Calculated properties

Al3SbAs2 [P3m1]
functional: GW (G0W0@PBE)
calculated band gap: 1.14 eV

beta-NaFeO2-type ZnGeN2, +3% (001) biaxial strain, out-of-plane dimension fixed
functional: PET-OMat-S (machine-learned potential)
energy relative to the unstrained cell: 24.28 meV/atom
mean in-plane stress, positive in tension: 10.26 GPa

RuRh2CoAl4 [P4mm], -2.25% (001) biaxial strain, out-of-plane dimension fixed
functional: WC
calculated band gap: 0.00 eV

SrSnO3 [R-3], -3% axial strain along [0001] at fixed cross-section
functional: DFT-PBEsol
mean distance to the nearest neighbour: 2.129 Å
shortest distance from Sn to its first shell of neighbours: 2.063 Å
longest distance from Sn to its first shell of neighbours: 2.123 Å

CoPdGe [P4/nmm], on the lattice of TiPdGe
functional: WC
net magnetic moment: 0.23 μB/atom

InGa2B2P5 [I-4m2]
functional: PBE0
calculated smallest direct gap: 1.890 eV

CrCl3, 2D sheet, biaxial strain ε_∥ = +3%
functional: DFT-HSE06
largest spin moment on one atom: 2.778 μB

Ag2Te [Cmce]
functional: DFT-r2SCAN
density of states within about 0.2 eV of the Fermi level: 0.062 states/eV per atom
energy relative to the P21/c structure: 40.79 meV/atom